## ferroelectric orthorhombic hafnium oxide, V_{O}, charge -1, spin 1/2, on the O site with 4 Hf at a mean 2.18 Å, about C1 symmetry, nucleus: O with 3 Hf at 2.01 to 2.18 Å, 2.18 Å from the atom with the most spin
PBEsol on HSE06 geometries results
remark: the electron may be partly the host's own
¹⁷O Fermi contact term: -11.9 MHz
A_dip(¹⁷O) (A∥ = A_iso + 2A_dip): -3.55 MHz
oxygen-17 quadrupole coupling constant (QCC): 1.60 MHz
spin density integrated over the atom's Voronoi cell: 0.053 electrons

## alpha-quartz silica, Si_{i}, charge +1, spin 1/2, about C1 symmetry, nucleus: O with 2 Si at 1.61 to 1.63 Å, 1.61 Å from the atom with the most spin
DD-PBE0 on HSE06 geometries results
remark: the state is in doubt
¹⁷O Fermi contact term: -7.60 MHz
A_dip(¹⁷O) (A∥ = A_iso + 2A_dip): -11.7 MHz
oxygen-17 quadrupole coupling constant (QCC): -4.42 MHz
spin density integrated over the atom's Voronoi cell: 0.067 electrons

## α-alumina, O_{i}-O_{i} complex, charge -1, spin 1/2, about C1 symmetry, nucleus: O with 1 O at 1.40 Å and 3 Al at 1.81 to 2.24 Å, part of the defect, 2.28 Å from the atom with the most spin
r2SCAN on HSE06 geometries results
remark: this charge is never the stable one; in a test radical the isotropic part was over 25% off the all-electron value
¹⁷O Fermi contact term: 12.9 MHz
A_dip(¹⁷O) (A∥ = A_iso + 2A_dip): -1.05 MHz

## IGZO in No. 10, Ag_{Ga}, Ga and Zn ordered in rows, charge -1, spin 1/2, about Cs symmetry, nucleus: O with 1 Ga at 1.82 Å, 2 Zn at 1.92 to 2.13 Å and 1 Ag at 2.22 Å, 2.22 Å from the atom with the most spin, mean of 2 alike
PBEsol on HSE06 geometries results
¹⁷O Fermi contact term: -25.5 MHz
A_dip(¹⁷O) (A∥ = A_iso + 2A_dip): -11.7 MHz
spin density integrated over the atom's Voronoi cell: 0.072 electrons

## α-quartz germanium dioxide, V_{O}-V_{O} complex, charge -1, spin 1/2, about C2 symmetry, nucleus: O with 2 Ge at 1.71 to 1.83 Å, 1.83 Å from the atom with the most spin, mean of 2 alike
DD-PBE0 on HSE06 geometries results
¹⁷O Fermi contact term: 3.64 MHz
A_dip(¹⁷O) (A∥ = A_iso + 2A_dip): -3.63 MHz
oxygen-17 quadrupole coupling constant (QCC): -7.60 MHz
spin density integrated over the atom's Voronoi cell: 0.017 electrons